Calculated properties

formula, symmetry, method, remark, result
CdPbS2, C2/m, rev-vdW-DF2, -, G_Hill 27.35 GPa; isotropic Young's modulus in the Voigt–Reuss–Hill (VRH) scheme 71.22 GPa; Poisson's ratio (Hill) 0.302; polycrystalline longitudinal sound velocity 3.816 km s⁻¹; transverse elastic wave velocity in the polycrystal 2.032 km s⁻¹; θ_D from elastic constants 234.2 K
Na3FeSiCO7, P21/m, PET-OMat-S+D3(BJ) (machine-learned potential), not the ground state, G_Hill 26.76 GPa; isotropic Young's modulus in the Voigt–Reuss–Hill (VRH) scheme 71.71 GPa; Poisson's ratio (Hill) 0.340; polycrystalline longitudinal sound velocity 6.040 km s⁻¹; transverse elastic wave velocity in the polycrystal 2.974 km s⁻¹; θ_D from elastic constants 438.0 K
In3GaS6, "P1, #1", PET-OMat-S+D3(BJ) (machine-learned potential), -, G_Hill 17.71 GPa; isotropic Young's modulus in the Voigt–Reuss–Hill (VRH) scheme 44.35 GPa; highest Γ-point phonon frequency of the simulation cell 372.8 cm⁻¹; Poisson's ratio (Hill) 0.252; polycrystalline longitudinal sound velocity 3.624 km s⁻¹; transverse elastic wave velocity in the polycrystal 2.086 km s⁻¹
Zr2V3Ir, "P6_3/mmc, #194", PET-OMAD-S (machine-learned potential), -, G_Hill 33.41 GPa; isotropic Young's modulus in the Voigt–Reuss–Hill (VRH) scheme 93.60 GPa; elastic constant C11 188.9 GPa; elastic constant C12 143.0 GPa; elastic constant C13 129.5 GPa; elastic constant C33 234.8 GPa